Calculated properties

(01-12) face of α-AlF<sub>3</sub> after addition of one AlF<sub>3</sub> formula unit, reaction Al(tfac)2* + F* → AlF(tfac)2(g) (tfac = trifluoroacetylacetonate) at the added Al atom (originally bonded to 5 F), 1.92 nm² cell; RPBE//r2SCAN+rVV10 (remark: not checked against measurements); desorption energy of the etch product: 0.56 eV
amorphous HfO<sub>2</sub> with 6.7 OH per nm², then with OH replaced by F at 5.0 per nm², recoil ejection of HfF from the surface, kick along the outward normal to the group HfF as a whole, which has 3 Hf-O and 2 Hf-F bonds to the surface and whose Hf lies 1.91 Å below the highest atom, 1.19 nm² cell at 0 K, one trajectory after a recoil of 17.33 eV, the departing fragment being the kicked atoms with any ligands that hung on them, less any that have broken away; r2SCAN molecular dynamics (remark: a learned potential made the glass); force pulling the departing fragment back (at 170.8 fs): 0.39 eV/Å; force pulling the departing fragment back (at 218.8 fs): -0.99 eV/Å
amorphous In-Ga-Zn-O (In:Ga:Zn = 1:4:1), O atom (neighbours Ga at 1.82 Å (which has 4 O), Ga at 1.85 Å (4 O)), defect-free, quenched sample 6; LAK ΔSCF on r2SCAN geometries (remark: not checked against measurements; a learned potential made the glass); core-level O 1s binding-energy shift (relative to its element's mean in the defect-free film): -0.14 eV
GaSb, Co<sub>i</sub>; DD-RSH-CAM (remark: a lower state may be missing; a further charge may be stable; this method missed its lab check); highest stable charge: 1 e; lowest stable charge: 0.00 e
gas-phase dissociative ionization e⁻ + AsMe2(OiPr) → AsMe(OiPr)⁺ + CH3 + 2 e⁻; CCSD(T)//ωB97X-D3(BJ) (remark: not checked against measurements); thermochemical threshold energy at 0 K: 9.82 eV
4H-SiC, (Mg<sub>Si</sub> + C<sub>Si</sub>) complex, 4H polytype, charge -2, C1 symmetry; RPBE at r2SCAN's lattice; mean distance from C to 2 C neighbours (for the defect's C): 1.617 Å
single W adatom on S-covered Pt(111) (θ_S = 0.25 ML); RPBE (remark: the same calculation in r2SCAN+rVV10 missed its lab check on metal adatoms; the added element's arrangement is assumed); adsorption energy from the free atom (negative if bound): -6.206 eV
HCOO adsorbed on Mo(321) precovered with 3.0 (CH3)3CN per nm², 1.67 nm² cell; rev-vdW-DF2 (remark: the layer rearranges into a higher form than its reference, and a lower one may exist; the layer has a lower arrangement that the search missed; the search may have missed a lower arrangement of the layer); shortest bond from adsorbate O to surface Mo: 2.12 Å; longest O-C bond length within the adsorbate: 1.27 Å; C-H bond length within the adsorbate: 1.11 Å
the transition state of the gas-phase oxidative addition IrH(CO)3 + CH4 → IrH2(CH3)(CO)3, singlet path; ωB97X-D3(BJ); magnitude of the imaginary frequency: 974 cm-1; total Hirshfeld charge on the first reactant's atoms: -0.02 e
gas-phase ligand exchange Ir(CH2CHCHCH2)Cp + AlCl3 → Ir(CH2CHCHCH2)Cl + AlCpCl2; transition-state theory with Eckart tunneling on PW6B95-D3(BJ)//ωB97X-D3(BJ) (remark: not checked against measurements; in ωB97M-V at 300 °C it's limited by the products' separation, so only an upper bound; the pair may be trapped as a complex); log10 of the rate constant in cm³ molecule⁻¹ s⁻¹ (100 °C, high-pressure limit): -28.6; log10 of the rate constant in cm³ molecule⁻¹ s⁻¹ (200 °C, high-pressure limit): -24.1; log10 of the rate constant in cm³ molecule⁻¹ s⁻¹ (300 °C, high-pressure limit): -21.2; log10 of the rate constant in cm³ molecule⁻¹ s⁻¹ (400 °C, high-pressure limit): -19.2
amorphous In-Ga-Zn-O (In:Ga:Zn = 1:2:1), O atom (bonded to 2 In, 1 Ga and 1 Zn at 1.86 to 2.38 Å), defect-free, quenched sample 6; r2SCAN with semicore states (remark: such values missed their lab check; a learned potential made the glass); quadrupole coupling C_Q of ¹⁷O: -3.56 MHz
a free-standing (011) film of 8 cation layers cut from monoclinic (P21/c) Hf0.5Zr0.5O2, Hf and Zr in alternate planes, with 3 HF taken up on each face per 38 Å² cell; r2SCAN+rVV10 (remark: not checked against measurements; sensitive to the arrangement of H); mean bond length in cation layer 7 (counted from the face with the higher vacuum level): 2.118 Å; mean bond length in cation layer 8 (counted from the face with the higher vacuum level): 2.104 Å
Mo<sub>3</sub>Al (space group Pm-3n), vacancy-mediated migration of Sc, on Mo's site, paired with a vacancy of Mo; PBEsol on r2SCAN geometries (remark: not checked against measurements; an upper bound; activation energies built on it missed their lab check); migration barrier (along [010]): 3.93 eV; upper bound on the migration barrier (in all three dimensions): 4.06 eV; top of the highest hop in which the guest moves (above the lowest guest-vacancy pair): 2.75 eV
GaAs, Ta<sub>i</sub>, charge +1, spin 1, about C3v symmetry, nucleus: As with 4 Ga at 2.47 to 2.55 Å and 1 Ta at 2.83 Å, 2.83 Å from the atom with the most spin, mean of 3 alike; PBEsol on HSE06 geometries; quadrupole coupling eQVzz/h of ⁷⁵As: 17.2 MHz; net spin on the atom (in its Voronoi cell): 0.098 electrons
MgO, Co<sub>Mg</sub>, charge -1, spin 1, about Oh symmetry, nucleus: Mg with 6 O at 2.01 to 2.11 Å, 4.22 Å from the atom with the most spin, mean of 6 alike; HSE06 hybrid DFT; quadrupole coupling eQVzz/h of ²⁵Mg: -4.42 MHz; field-gradient asymmetry η: 0.00; net spin on the atom (in its Voronoi cell): 0.003 electrons; net s spin on the atom (in its PAW sphere): 0.001 electrons; net p spin on the atom (in its PAW sphere): 0.001 electrons
all-amorphous HfO<sub>2</sub>-on-Al<sub>2</sub>O<sub>3</sub> stack, Hf atom (bonded to 6 O at 2.05 to 2.26 Å; 2.6 Å from the defect's centre; 3.4 Å into the amorphous HfO2 from the interface) at an O vacancy (charge 0; 5.1 Å into the amorphous HfO2 from the interface) in a stack; HSE06 ΔSCF (remark: atoms' shifts narrowly missed their lab check; one small model of the interface; the frozen core made Hf's shifts 21% too large in test molecules); core-level Hf 4f binding-energy shift (relative to the same atom without the defect): -0.71 eV